First-principles data

formula & symmetry & method & mean distance from the K site to its 3 nearest neighbours [Å] \\
\hline
ordered Cs₀.₅K₀.₅InO & No. 8 & r²SCAN & 2.875 \\